1. A15 SnMo3 (Pm-3n): optB88-vdW calculated band gap 0.00 eV
2. AlCu6Mo (P4/mmm), on the lattice of MoNi6Al: r2SCAN+rVV10 density of states within about 0.2 eV of the Fermi level 0.610 states/eV per atom
3. Al4Ga3P6As (R3m), on the lattice of Ga3Al4P6Sb: HSE06 calculated smallest direct gap 2.238 eV
4. Pd4V3Ta (I4mm): PET-OMat-S (machine-learned potential) bulk modulus 181 GPa
5. AuV (P4/nmm): PBEsol+DMFT largest lasting moment of a d shell in the paramagnet 0.769 μB, largest instantaneous moment of a d shell 2.078 μB, mass enhancement of the quasiparticles 1.776
6. PdTl2Cl3Br (Amm2): LC-ωPBE+SOC volume 32.5 Å³ per atom
7. Cd2KRbAs2 (C2/m): PBEsol volume 30.4 Å³ per atom
8. PbHgK2O4 (P2/m): HISS+SOC (remark: without LO-TO splitting) highest zone-center phonon frequency 520 cm⁻¹
9. Th2ZnMgN4 (Pmm2): HSE06 calculated band gap 1.52 eV
10. kesterite ZnAg2GeS4 (I-4): PBEsol formation energy -0.40 eV per atom [measured: ZnAg2GeS4 (phase not stated): formation enthalpy -449.2 kJ/mol (298 K)]
11. Zn3Cd2S4Se (Imm2): PBEsol lowest optical phonon at the zone centre (negative if imaginary) 42.36 cm⁻¹
12. Hg2CdSeTe2 (I-4m2): PBEsol formation energy -0.23 eV per atom